Task: estimate the PBEsol+U result for a neutral Sr vacancy in Sr₂MnWO₆ in P2₁/c, #14 (cell size N_atoms = 40) (remark: not the ground state).
Answer: net spin moment of the cell 18 μB and largest spin moment on one atom 4.403 μB

Task: estimate the DFT-HSE06 result for MgIn₂SeSTe₂ in P1, #1.
Answer: volume 31.8 Å³ per atom

Q: What does HISS give for Pd₅Ni in P4/mmm, #123?
A: The computed band gap is 0.00 eV.

Task: estimate the MACE-MPA-0 (machine-learned potential) result for Ti₅Pt₃ in Cmmm, #65.
Answer: bulk modulus 169 GPa

Task: estimate the r2SCAN+rVV10 result for the (11-20) surface of TaNiSi in R-3m (7.7 Å film).
Answer: surface energy 2.47 J/m²

Q: What does DFT (LDA) give for a neutral Pt-on-Ag antisite (site 1 of 2) in Pt3Ag4 in R3 (28-atom cell)?
A: The density of states within about 0.4 eV of the Fermi level is 0.715 states/eV per atom.

Q: What does DFT-PBEsol give for a neutral Se vacancy (next to 2 Sn and 1 Zr) in ZrSnS₂Se₂ in Cc, #9 (cell size N_atoms = 24)?
A: The computed gap between filled and empty levels is 0.000 eV.

Q: What does DFT-HSE06 give for FeSeS in P2/m, #10?
A: The computed band gap is 1.45 eV.

Task: estimate the vdW-DF3-opt1 result for Si₃CN₄ in Pm, #6 (remark: doubtful: it includes the strain energy of another functional's geometry).
Answer: formation energy -0.52 eV per atom

Q: What does DFT-r2SCAN give for a neutral Yb vacancy in YbNiC2 in Amm2 (32-atom cell, from the pure elements) (remark: doubtful: it includes the strain energy of another functional's geometry)?
A: The formation energy is 5.28 eV.

Task: estimate the DFT-HSE06 result for Tl substituting for Ga in ZrAuGaSn in Pmmm (1 in 8).
Answer: density of states within about 0.4 eV of the Fermi level 0.357 states/eV per atom

Q: What does vdW-DF2 give for the Ag₂HgGeSeTe₃ (010) surface in Cm, #8 (slab thickness = 13.3 Å)?
A: The computed band gap is 0.42 eV.